First-principles data

reaction Ru(CH2CHCHCH2)(PhEt)* + O* → Ru(cyclo[C(CHCH3)CHCHCHCHCH])(CH2CHCHCH2)* + OH* on Ru(10-11), PhEt: ethylbenzene | rev-vdW-DF2 (remark: this method puts whole depositions too far uphill; a bond is so stretched that an adsorbate may be little more than its pieces) | reaction energy relative to isolated adsorbed species, without coadsorbate interactions -0.02 eV